DFT results

triclinic HgAg7Sc2Y2 (space group P1, #1) | GAM (remark: doubtful: it includes the strain energy of another functional's geometry) | excess enthalpy over a mechanical mixture of C2/m YScAg4 and C2/m YScHg4 -7.977 meV atom⁻¹